Simulation summary

Formula  Space group  Functional  net magnetic moment μ [μ_B/atom]
manganese tetraboride (MnB4)  Pnnm, no. 58  r2SCAN meta-GGA  0.00
Ba5Pt2AlO11  Pnma, no. 62  r2SCAN meta-GGA  0.05
WCo2Rh  Cmcm  r2SCAN meta-GGA  0.00
AgCu3F9  P21/m  r2SCAN meta-GGA  0.12
Y8Cu2S  C2/m, no. 12  r2SCAN meta-GGA  0.00
LaRh2Cu4  I4/mmm  r2SCAN meta-GGA  0.18
V6RuRh5  P2/m, no. 10  r2SCAN meta-GGA  0.00
Sc3BrCl7  Cm, no. 8  r2SCAN+rVV10  0.09
Na2AgU2Se6  C2/m, no. 12  r2SCAN+rVV10  0.00
Ti6IrBi  Pm-3, no. 200  r2SCAN meta-GGA  0.00
YMnCoGe2  I-4m2, no. 119  r2SCAN meta-GGA  0.00
La5Fe2Bi  Fmmm, no. 69  r2SCAN meta-GGA  0.00
YbV2O6  C2/m, no. 12  r2SCAN+U  0.00
CrNi2Ru  Pmmn, no. 59  r2SCAN meta-GGA  0.00
Ca2LuReO6  P21/c, no. 14  r2SCAN meta-GGA  0.00
Cs2EuBr2Cl2  I4/mmm, no. 139  r2SCAN+rVV10  1.00